A Zn atom (bonded to 4 O; 2.44 Å from the defect) at interstitial H (charge +1; as a hydroxyl; nearest metals Zn at 2.4 Å, In at 2.7 Å, Zn at 2.9 Å, Ga at 3.0 Å and Zn at 3.0 Å) in a-InGaZnO4 cooled at a rate of 3 × 10¹² K/s was studied in r2SCAN meta-GGA (remark: such values missed their lab check; a learned potential made the glass; includes a lasting rearrangement of the glass; the sign means little, as η is near 1), where its C_Q (e²qQ/h) of ⁶⁷Zn equals -7.4 MHz and its asymmetry parameter η of the electric field gradient tensor equals 0.97.